First-principles data

## Ti2MoPd in P4/mmm
r2SCAN+rVV10 results
shear modulus of elasticity: 52 GPa
modulus of elasticity in tension: 141 GPa

## A15 Zr3Au in Pm-3n, (310) surface
r2SCAN meta-GGA results
work function: 3.61 eV

## tetragonal MgZnSi2As4 in I-4, B atom occupying a Si lattice site
r2SCAN, against HSE06's band edges results
defect donor level below the conduction band edge: 1.77 eV
deepest defect level measured from the nearest band edge: 0.04 eV
acceptor ionization energy ΔEA from the valence band edge: 0.04 eV

## Zr3PSe3 in P21/m
r2SCAN meta-GGA results
calculated density: 5.76 g/cm^3
formation energy with respect to competing phases: 37 meV/atom
cohesive energy per atom: 5.60 eV per atom
DOS(EF): 0.36 per eV per atom